Calculated properties

compound; space group; system; method; remark; result
monoclinic Ga₂O₃; -; mercury incorporated on the gallium sublattice (Hg_Ga), charge +1, spin 1, on the Ga site with 6 O at a mean 2.00 Å, about Cs symmetry, nucleus: O with 3 Ga at 1.89 to 2.13 Å and 1 Hg at 2.14 Å, 2.14 Å from the atom with the most spin; HSE06; -; "Fermi contact hyperfine coupling a_iso of ¹⁷O -24.3 MHz; anisotropic ¹⁷O hyperfine coupling constant b (A∥ = a + 2b) -23.3 MHz; e²qQ/h for ¹⁷O -4.59 MHz; asymmetry parameter of the electric-field-gradient (EFG) tensor 0.75; Voronoi spin population of the atom 0.271 electrons; spin-up minus spin-down s occupation in the atom's PAW sphere 0.008 electrons"
α-quartz O₂Si; P3₂21, no. 154; lithium-zirconium pair (Liᵢ–Zr_Si), charge 0, spin 1/2, about C2 symmetry, nucleus: O with 1 Si at 1.58 Å, 1 Li at 1.82 Å and 1 Zr at 2.08 Å, 2.08 Å from the atom with the most spin, mean of 2 alike; DD-PBE0 on HSE06 geometries; -; "Fermi contact hyperfine coupling a_iso of ¹⁷O -4.35 MHz; anisotropic ¹⁷O hyperfine coupling constant b (A∥ = a + 2b) -4.40 MHz; e²qQ/h for ¹⁷O -2.95 MHz; Voronoi spin population of the atom 0.059 electrons"
monoclinic ZrO2; P21/c; Hf on Zr's site next to La on Zr's site, charge 0, spin 1/2, about C1 symmetry, nucleus: O with 1 O at 2.11 Å, 3 Zr at 2.21 to 2.25 Å and 1 Hf at 2.50 Å, 2.11 Å from the atom with the most spin; DD-PBE0 on HSE06 geometries; a lower, rearranged state exists; "Fermi contact hyperfine coupling a_iso of ¹⁷O -69.8 MHz; anisotropic ¹⁷O hyperfine coupling constant b (A∥ = a + 2b) -75.2 MHz; e²qQ/h for ¹⁷O -7.36 MHz; Voronoi spin population of the atom 0.466 electrons"
alpha-Al₂O₃; -; platinum interstitial (Ptᵢ), charge +1, spin 1/2, about C1 symmetry, nucleus: O with 3 Al at 1.86 to 1.94 Å and 1 Pt at 2.02 Å, 2.02 Å from the atom with the most spin; DD-PBE0 on HSE06 geometries; -; "Fermi contact hyperfine coupling a_iso of ¹⁷O -42.5 MHz; anisotropic ¹⁷O hyperfine coupling constant b (A∥ = a + 2b) -16.2 MHz; e²qQ/h for ¹⁷O -4.30 MHz; Voronoi spin population of the atom 0.086 electrons"
ordered Hf₀.₅Zr₀.₅O₂; Pc, no. 7; titanium-lanthanum pair (Ti_Hf–La_Zr), polar orthorhombic phase, Hf and Zr in alternate (001) planes, charge -2, spin 1/2, about C1 symmetry, nucleus: O with 1 Ti at 1.92 Å, 1 Hf at 2.03 Å and 1 La at 2.40 Å, 1.92 Å from the atom with the most spin; HSE06; -; "Fermi contact hyperfine coupling a_iso of ¹⁷O 4.88 MHz; anisotropic ¹⁷O hyperfine coupling constant b (A∥ = a + 2b) -1.23 MHz; e²qQ/h for ¹⁷O 1.16 MHz; asymmetry parameter of the electric-field-gradient (EFG) tensor 0.79; Voronoi spin population of the atom 0.001 electrons; spin-up minus spin-down s occupation in the atom's PAW sphere -0.001 electrons"
baddeleyite-type HfO₂; -; tellurium incorporated on the oxygen sublattice (Te_O), charge -1, spin 1/2, on the O site with 3 Hf at a mean 2.08 Å, about C1 symmetry, nucleus: O with 4 Hf at 2.13 to 2.21 Å, 2.13 Å from the atom with the most spin; r2SCAN on HSE06 geometries; in a test radical the isotropic part was over 25% off the all-electron value; "Fermi contact hyperfine coupling a_iso of ¹⁷O -2.25 MHz; anisotropic ¹⁷O hyperfine coupling constant b (A∥ = a + 2b) -3.05 MHz"
zircon-type O₄SiZr; -; yttrium-lanthanum pair (Y_Zr–La_Zr), charge 0, spin 1, about C1 symmetry, nucleus: O with 1 Si at 1.60 Å, 1 Y at 2.29 Å and 1 La at 2.40 Å, 5.61 Å from the atom with the most spin; r2SCAN on HSE06 geometries; "the defect's images may have set the spin's place; in a test radical the isotropic part was over 25% off the all-electron value"; "Fermi contact hyperfine coupling a_iso of ¹⁷O -16.3 MHz; anisotropic ¹⁷O hyperfine coupling constant b (A∥ = a + 2b) -25.1 MHz"
zircon-type HfO₄Si; -; titanium incorporated on the hafnium sublattice (Ti_Hf), charge -2, spin 1, about Cs symmetry, nucleus: O with 1 Si at 1.60 Å, 1 Hf at 2.05 Å and 1 Ti at 2.30 Å, 2.3 Å from the atom with the most spin, mean of 2 alike; DD-PBE0 on HSE06 geometries; -; "Fermi contact hyperfine coupling a_iso of ¹⁷O -2.12 MHz; anisotropic ¹⁷O hyperfine coupling constant b (A∥ = a + 2b) 0.54 MHz; e²qQ/h for ¹⁷O -3.51 MHz; Voronoi spin population of the atom 0.020 electrons"
MgO; -; scandium-aluminum pair (Sc_Mg–Al_Mg), charge +1, spin 1/2, about C2v symmetry, nucleus: O with 1 Al at 1.93 Å, 4 Mg at 2.05 to 2.35 Å and 1 Sc at 2.20 Å, 2.2 Å from the atom with the most spin, mean of 2 alike; r2SCAN on HSE06 geometries; in a test radical the isotropic part was over 25% off the all-electron value; "Fermi contact hyperfine coupling a_iso of ¹⁷O -24.7 MHz; anisotropic ¹⁷O hyperfine coupling constant b (A∥ = a + 2b) -2.67 MHz"
cubic Y2O3; Ia-3; interstitial H next to interstitial H, charge +1, spin 1/2, about C1 symmetry, nucleus: O with 4 Y at 2.26 to 2.32 Å and 1 H at 2.43 Å, 2.43 Å from the atom with the most spin; r2SCAN on HSE06 geometries; "this charge is never the stable one; in a test radical the isotropic part was over 25% off the all-electron value"; "Fermi contact hyperfine coupling a_iso of ¹⁷O -20.5 MHz; anisotropic ¹⁷O hyperfine coupling constant b (A∥ = a + 2b) -12.4 MHz"
sinoite (N₂OSi₂); -; phosphorus-aluminum pair (P_Si–Al_Si), charge +1, spin 1/2, about C1 symmetry, nucleus: O with 2 Si at 1.62 Å, 2.68 Å from the atom with the most spin; PBEsol on HSE06 geometries; -; "Fermi contact hyperfine coupling a_iso of ¹⁷O -2.14 MHz; anisotropic ¹⁷O hyperfine coupling constant b (A∥ = a + 2b) -4.34 MHz; e²qQ/h for ¹⁷O -5.07 MHz; Voronoi spin population of the atom 0.025 electrons"
OZn; -; sulfur-copper pair (S_O–Cu_Zn), charge 0, spin 1/2, about Cs symmetry, nucleus: O with 4 Zn at 1.97 to 1.98 Å, 5.4 Å from the atom with the most spin; PBEsol on HSE06 geometries; -; "Fermi contact hyperfine coupling a_iso of ¹⁷O -6.31 MHz; anisotropic ¹⁷O hyperfine coupling constant b (A∥ = a + 2b) -2.59 MHz; Voronoi spin population of the atom 0.016 electrons"